Simulation summary

otherwise H-covered Si(001)-2×1, band of the bend of H bonded to two Si (mixed with the bend of SiH bonded to two Si; the higher in wavenumber of 2 such; one mode per cell) at the reacting site after the step Cl* + H* → HCl(g) (with both atoms from the first of two neighbouring top atoms that aren't dimerised (SiH-Cl and SiH-H); each site atom also has an outer H), 2.4 nm² cell by r2SCAN+rVV10 (remark: not checked against measurements; this method's intensities are noisy on Si and Ge, and weak ones by twofold or more; the product may have lower forms) => infrared intensity (per cell, field normal to the surface) 1.3 km/mol